DFT results

| compound | space group | system | theory | result |
|---|---|---|---|---|
| TiW$_5$ | P$\bar{3}$m1 | - | DFT-LDA | cell volume per atom 15 Å³/atom |
| Al$_6$N$_5$P | P31m | +2.4% isotropic strain within the (0001) plane | HSE | calculated smallest valence-to-conduction band gap at the same k-point 4.168 eV |
| BaIn$_2$ | P6/mmm | - | GGA-PBEsol | Debye temperature from elastic constants 179.0 K |
| KLiSe | P$\bar{6}$m2 | - | SevenNet-0 (machine-learned potential) | lowest zone-center optical phonon frequency (negative if imaginary) 73.03 cm^-1 |